DFT results

## alpha-quartz silicon dioxide (P3221, no. 154), complex of Zr on the Si site and an O-site vacancy, charge -1, spin 1/2, about C1 symmetry, nucleus: Si with 3 O at 1.68 Å, 2.66 Å from the atom with the most spin
r2SCAN on HSE06 geometries results
Voronoi atomic spin population ρ: 0.128 electrons

## clean silicon (001) surface with a 2×1 reconstruction, reaction Si3H8(g) → Si2H5* + SiH3* (dissociative adsorption; the two halves go to facing atoms of two dimer rows) at whichever two nearby dimer atoms give the lowest path (bare Si and bare Si), 2.36 nm² supercell
r2SCAN+rVV10 results
remark: its electronic state is in doubt
ΔZPE‡ (transition state minus adsorbed state): -0.02 eV
zero-point energy correction to the transition-state energy relative to the separated reactants: -0.02 eV